a-Al₂O₃ with OH coverage of 7.2 nm⁻², surface Al atom (bonded to 5 O, and to O of the adsorbate; 2.0 Å below the adsorbate-free surface's top heavy atom) beside intact adsorbed hexafluoroacetylacetone (enol), θ = 0.90 nm⁻² by HSE06 ΔSCF on r²SCAN+rVV10 geometries (remark: its lab check passed, but had no case like this; one small patch, and a learned potential made the glass; the surface is metastable, as it has a lower form) -> core-level Al 2p3/2 binding-energy shift (relative to the substrate's own line) 0.77 eV